{"formula": "tetragonal MnNb5Ge2", "sg": "P-4m2, No. 115", "xc": "PBEsol", "longitudinal sound velocity v_l (polycrystalline) [km s⁻¹]": 6.082, "polycrystalline shear wave velocity [km s⁻¹]": 3.289, "Θ_D (elastic) [K]": 436.3}
{"formula": "monoclinic Ti2WCo3Al2Ge", "sg": "Pm, No. 6", "xc": "PBEsol", "mean interatomic distance between germanium and its 9 nearest neighbouring atoms [Å]": 2.510, "mean interatomic distance between aluminum and its 9 nearest neighbouring atoms [Å]": 2.535}
{"formula": "trigonal Cr4VTe8", "sg": "P-3m1, No. 164", "case": "titanium-on-chromium substitution (Ti_Cr) (8-fold site), 1 of 8 replaced", "xc": "PBEsol", "N(E) within ~0.4 eV of E_F [states/eV per atom]": 0.530, "spin polarization P close to the Fermi level [%]": 55.38, "net spin magnetic moment per cell [μ_B]": 22.92, "largest local magnetic moment (spin contribution) [μ_B]": 2.962}
{"formula": "trigonal Cs2PbCl6 (cesium hexachloroplumbate(IV))", "sg": "P-3m1, No. 164", "case": "(10-10) surface, 12.6 Å thick film", "xc": "PBEsol", "E_vac − E_CBM [eV]": 4.94}
{"formula": "CoNi2Al2", "case": "(10-11) slab, thickness ≈ 9 Å, indices referred to the ordered cell, In substituted for the outermost Al", "xc": "PBEsol", "average nearest-neighbor distance [Å]": 2.353, "thickness excluding van der Waals radii [Å]": 8.613, "nearest-neighbour distance from a substitution site to the rest of the slab [Å]": 2.672}
{"formula": "tetragonal YCuBC", "sg": "P4/nmm, No. 129", "case": "cobalt-on-copper substitution (Co_Cu), 1 of 8 replaced", "xc": "PBEsol", "substitutional energy [eV]": -0.46}
{"formula": "rhombohedral As4Se3 (tetraarsenic triselenide)", "sg": "R-3m, No. 166", "xc": "HSE06+D3(BJ)", "remark": "doubtful: the k-points may have missed a band edge, or a crossing of bands", "theoretical maximum gap around the Fermi energy [eV]": 0.247, "theoretical highest occupied to lowest unoccupied eigenvalue gap [eV]": 0.247}
{"formula": "NbPt4Pd2", "sg": "C2/m", "xc": "r2SCAN", "E_f [eV per atom]": -0.41}
{"formula": "InBi3Te4", "sg": "I4/mmm", "case": "neutral In vacancy, 40-atom cell", "xc": "PBEsol", "remark": "doubtful", "N(E) within ~0.4 eV of E_F [states/eV per atom]": 0.492}
{"formula": "tetragonal Sc2CoGa", "sg": "P4/mmm, No. 123", "case": "aluminum-on-cobalt substitution (Al_Co), 1 of 8 replaced", "xc": "MACE-MPA-0 (machine-learned potential)", "substitutional energy [eV]": -0.04}
{"formula": "orthorhombic BeHgZnS3", "sg": "Imm2, No. 44", "case": "arsenic-on-sulfur substitution (As_S) (next to 2 Be), 1 of 15 replaced", "xc": "HSE06", "lattice parameter a [Å]": 3.782, "lattice parameter b [Å]": 3.712, "c [Å]": 16.92, "average distance from the impurity site to the 2 nearest atoms [Å]": 2.266, "ΔV/V (per-atom volumes) [%]": 0.815}
{"formula": "orthorhombic Ba2ScTaO6", "sg": "Amm2, No. 38", "case": "neutral native oxygen interstitial (O_i), 30-atom supercell, elemental reference states", "xc": "MACE-MPA-0 (machine-learned potential)", "E_f [eV]": 1.14}
{"formula": "LiFeSi2O6", "sg": "C2/c", "case": "(001) surface, 9.9 Å film", "xc": "r²SCAN+rVV10", "remark": "not the ground state", "E_surf [J/m^2]": 1.56}
{"formula": "IrCo2NiGa4", "sg": "R-3m", "case": "(11-20) surface, 4.1 Å film", "xc": "HSE06", "N(E) within ~0.2 eV of E_F [states/eV per atom]": 0.310, "largest local magnetic moment (spin contribution) [μ_B]": 1.887}
{"formula": "orthorhombic SrGa2Te4", "sg": "Cccm, No. 66", "xc": "vdW-DF3-opt2", "E_f [eV per atom]": -0.73}
{"formula": "trigonal HfZr4NbN6", "sg": "P3m1, No. 156", "xc": "rMS-RPBEl", "N(E) within ~0.4 eV of E_F [states/eV per atom]": 0.335}
{"formula": "orthorhombic KNaPtTe2", "sg": "Cmc2_1, No. 36", "case": "bromine-on-tellurium substitution (Br_Te) (7-fold site), 1 of 12 replaced", "xc": "MACE-MPA-0 (machine-learned potential)", "substitutional energy [eV]": -0.22}
{"formula": "LaAu3Ge", "sg": "P1", "case": "Sb substituting for Ge, 1 in 7", "xc": "BLYP", "N(E) within ~0.4 eV of E_F [states/eV per atom]": 0.451}
{"formula": "tetragonal Zr4Nb4Ni", "sg": "I4/mmm, No. 139", "xc": "PBEsol", "N(E) within ~0.4 eV of E_F [states/eV per atom]": 1.250}
{"formula": "InAl3P3Sb", "sg": "R3m", "case": "Mg substituting for Al (next to 4 P), 1 in 12", "xc": "PBEsol", "substitutional energy [eV]": 0.15}
{"formula": "tetragonal B3N2As", "sg": "I-4m2, No. 119", "case": "(100) surface, 4.2 Å thick film", "xc": "PBEsol+D3(BJ)", "remark": "doubtful: it includes the strain energy of another functional's geometry", "E_surf [J/m^2]": 1.50}
{"formula": "orthorhombic Sr2Ni4Ga3Sn", "sg": "C222, No. 21", "case": "aluminum-on-gallium substitution (Al_Ga) (4-fold site), 1 of 9 replaced", "xc": "HSE06", "N(E) within ~0.4 eV of E_F [states/eV per atom]": 0.421}
{"formula": "monoclinic AgNCO", "sg": "P2_1/m, No. 11", "case": "two-dimensional crystal, 2L", "xc": "HISS", "E_vac − E_CBM [eV]": 4.04}
{"formula": "Zr2TaGe2", "sg": "P4/mbm", "xc": "PBEsol", "volume [Å³/atom]": 17.9}